{"compound": "Ir2PdGa3", "space_group": "P4/mmm", "system": "(101) surface, 8.4 Å film", "method": "PBEsol", "DOS near EF (about ±0.2 eV) [states/eV per atom]": 0.458}